DFT results

1. wurtzite aluminum nitride, Pd_Al defect, charge +2, spin 1/2, about Cs symmetry, nucleus: N with 3 Al at 1.90 to 1.95 Å and 1 Pd at 1.98 Å, 1.98 Å from the atom with the most spin, mean of 2 alike: r2SCAN on HSE06 geometries ¹⁴N quadrupole coupling constant e²qQ/h 3.61 MHz, net unpaired spin inside the atomic Voronoi polyhedron 0.229 electrons
2. β-silicon nitride, B_Si-Mg_Si complex, charge -2, spin 1/2, about Cs symmetry, nucleus: N with 1 B at 1.56 Å, 1 Si at 1.74 Å and 1 Mg at 2.00 Å, with the most spin: r2SCAN on HSE06 geometries ¹⁴N quadrupole coupling constant e²qQ/h 4.82 MHz, net unpaired spin inside the atomic Voronoi polyhedron 0.762 electrons